{"compound": "hexagonal Gd2O2S", "space_group": "P-3m1", "system": "(10-11) surface, 8.9 Å film", "method": "HSE06", "CBM depth below vacuum [eV]": 1.42}
{"compound": "rhombohedral GeSSc₂", "space_group": "R-3m, No. 166", "method": "PET-OMat-S (machine-learned potential)", "C44 [GPa]": 68.14, "Hill-averaged Poisson ratio": 0.290, "polycrystalline longitudinal elastic wave velocity v_l [km/s]": 5.576, "polycrystalline transverse sound velocity [km/s]": 3.031, "Debye temperature Θ_D from the average sound velocity [K]": 373.9}
{"compound": "orthorhombic N₂Ti₃Zr (010)", "space_group": "Amm2, No. 38", "system": "13.9 Å thick film", "method": "HSE06", "work function Φ [eV]": 3.58}
{"compound": "orthorhombic Al₃PtRu₂", "space_group": "Cmmm, No. 65", "method": "optPBE-vdW", "density of electronic states g(E) within roughly 0.2 eV on either side of the Fermi level [states/eV per atom]": 0.249}
{"compound": "tetragonal Ag₆GeO₈S", "space_group": "I4₁/amd, No. 141", "method": "HSE06", "remark": "doubtful: it includes the strain energy of another functional's geometry", "formation energy from the elements [eV/atom]": -0.81}
{"compound": "rhombohedral Ba₂LaO₆Ru", "space_group": "R-3, No. 148", "system": "In_Ru defect, 1 out of 4", "method": "vdW-DF2", "remark": "not the ground state; doubtful: it includes the strain energy of another functional's geometry", "substitution energy [eV]": 1.80}
{"compound": "orthorhombic Pb₆Se₅Te", "space_group": "Pmmm, No. 47", "system": "neutral Va_Se defect (site 1 of 3), 24-site supercell", "method": "PBEsol", "calculated energy separation between the highest filled and lowest empty states [eV]": 0.000}
{"compound": "monoclinic Br₆CuPd", "space_group": "C2/m, No. 12", "method": "LDA", "calculated electronic band gap [eV]": 0.00}
{"compound": "Sc2ZrAl5", "space_group": "I4/mmm", "system": "neutral Zr-on-Sc antisite, 32-atom cell, from the pure elements", "method": "MS-B86bl", "remark": "doubtful: it includes the strain energy of another functional's geometry", "defect formation enthalpy ΔH_f [eV]": -0.14}
{"compound": "monoclinic C₂Si₇Sn", "space_group": "Cm, No. 8", "system": "neutral Va_Si defect (site 4 of 7), 30-site supercell", "method": "r2SCAN", "largest displacement of a host atom [Å]": 0.447}
{"compound": "MgZrAuAg", "space_group": "F-43m", "system": "Ta substituting for Zr, 1 in 8", "method": "rMS-RPBEl", "density of electronic states g(E) within roughly 0.4 eV on either side of the Fermi level [states/eV per atom]": 0.441}
{"compound": "Li3AlGa2S6", "space_group": "Cm", "method": "RPA@r2SCAN", "remark": "doubtful: it includes the strain energy of another functional's geometry", "formation energy from the elements [eV/atom]": -1.24}
{"compound": "tetragonal bismuth oxytelluride", "space_group": "I4/mmm, No. 139", "system": "Sb_Te defect, 1 out of 5", "method": "PBEsol", "density of electronic states g(E) within roughly 0.4 eV on either side of the Fermi level [states/eV per atom]": 0.171}
{"compound": "tetragonal Ga₃InP₄", "space_group": "P-4m2, No. 115", "system": "neutral P_In defect, 32-site supercell", "method": "r2SCAN-L", "calculated width of the largest electronic gap close to E_F [eV]": 0.486, "calculated energy separation between the highest filled and lowest empty states [eV]": 0.331}
{"compound": "A15 IrTi₃", "system": "Au_Ir defect, 1 out of 8", "method": "r2SCAN", "lattice parameter a [Å]": 5.011, "⟨d⟩ from the doped site to its 12 NNs [Å]": 2.844, "per-atom volume change ΔV/V_0 [%]": 0.692}
{"compound": "RuTi", "system": "film, in (110) orientation,, thickness ~9 Å, Al replacing the outermost Ti atoms", "method": "WC", "calculated electronic band gap [eV]": 0.00}
{"compound": "monoclinic Fe₅Mn₂Ni₃", "space_group": "P2/m, No. 10", "system": "neutral Va_Ni defect (next to 8 Fe and 4 Ni), 40-site supercell", "method": "r2SCAN+rVV10", "density of electronic states g(E) within roughly 0.4 eV on either side of the Fermi level [states/eV per atom]": 0.658, "electron spin polarization in an energy window around E_F [%]": -53.41, "total spin magnetic moment of the cell [μB]": 93.93, "maximum spin magnetic moment on a single atom [μB]": 3.525}
{"compound": "tetragonal AlFeLa₂O₆", "space_group": "I4/m, No. 87", "method": "PBEsol", "remark": "not the ground state", "formation energy from the elements [eV/atom]": -2.89}
{"compound": "cubic CoY₂Zn", "space_group": "Fm-3m, No. 225", "method": "r2SCAN", "lattice parameter a [Å]": 6.875}
{"compound": "monoclinic CdMgTe₃Zn (010)", "space_group": "Cm, No. 8", "system": "8.9 Å thick film", "method": "r2SCAN", "surface energy γ [J m⁻²]": 0.30}
{"compound": "TiNb3CN3", "space_group": "Pm-3m", "system": "Si substituting for C, 1 in 4", "method": "PBEsol", "density of electronic states g(E) within roughly 0.4 eV on either side of the Fermi level [states/eV per atom]": 0.441}
{"compound": "tetragonal Ta₅W₄Zn", "space_group": "P4/mmm, No. 123", "method": "r2SCAN", "average volume per atom [A^3/atom]": 16.7}
{"compound": "orthorhombic Ni₂Si₂TiZr", "space_group": "Amm2, No. 38", "method": "r2SCAN", "calculated density [g/cm³]": 5.887, "⟨d_NN⟩ [Å]": 2.489, "average nearest-neighbor distance around Zr (CN = 12) [Å]": 2.962}
{"compound": "ZnCdHg2Te4", "space_group": "P-42m", "method": "PBEsol", "formation energy from the elements [eV/atom]": -0.27}
{"compound": "rhombohedral CuNiYZn (11-20)", "space_group": "R3m, No. 160", "system": "8.3 Å thick film", "method": "rMS-RPBEl", "work function Φ [eV]": 3.81}
{"compound": "tetragonal AgAlCu₂S₄", "space_group": "I-42m, No. 121", "system": "Ni_Al defect, 1 out of 4", "method": "PET-OMat-S (machine-learned potential)", "substitution energy [eV]": 1.99}
{"compound": "trigonal Co₃MoSi₅ (11-20)", "space_group": "P3m1, No. 156", "system": "7.5 Å thick film", "method": "PBEsol", "surface energy γ [J m⁻²]": 2.25}
{"compound": "tetragonal Ca₂YZn₃ (110)", "space_group": "P4/mmm, No. 123", "system": "7.6 Å thick film", "method": "LDA", "remark": "doubtful", "density of electronic states g(E) within roughly 0.2 eV on either side of the Fermi level [states/eV per atom]": 1.030}
{"compound": "hexagonal AlMgZr (10-10)", "space_group": "P-62m, No. 189", "system": "13.6 Å thick film", "method": "HSE06", "calculated electronic band gap [eV]": 0.00}
{"compound": "triclinic CaF₁₂Sb₂", "space_group": "P-1, No. 2", "system": "two-dimensional crystal, 2 layers thick", "method": "MS1", "CBM depth below vacuum [eV]": 5.37}
{"compound": "tetragonal P₃Pd₂Pt₂Sr₂ (100)", "space_group": "I-4m2, No. 119", "system": "4.2 Å thick film", "method": "r2SCAN+D3(BJ)-ATM", "remark": "doubtful: it includes the strain energy of another functional's geometry", "surface energy γ [J m⁻²]": 1.38}
{"compound": "cubic OY₄", "space_group": "Pm-3m, No. 221", "system": "F_O defect, 1 out of 8", "method": "HSE06", "remark": "doubtful: it includes the strain energy of another functional's geometry", "substitution energy [eV]": 0.42}